{"compound": "slab of Si(111) whose top-layer atoms are each capped with one H", "system": "etch step (*Si)SiHCl2 + HCl(g) → *SiH + SiHCl3(g) (HCl breaking the last Si-Si back bond), computational cell spanning 1.15 nm² in the surface plane", "method": "r2SCAN+rVV10", "Si-Cl distance at the transition state (a bond that the reaction forms) [Å]": 2.66, "Si-H distance at the transition state (a bond that the reaction forms) [Å]": 1.78, "chlorine–hydrogen separation in the transition state for the bond that breaks [Å]": 1.75, "scissile Si–Si bond length in the transition-state geometry [Å]": 2.60, "lower bound for the imaginary wavenumber at the transition state [cm-1]": 702}